{"compound": "one Cd atom on free-standing monolayer 1T-ZrS2 with two S vacancies, one in each face and as close as they can be", "system": "at the transition state for passing through", "method": "r2SCAN+rVV10", "sheet distortion energy (E_dist) [eV]": 0.60}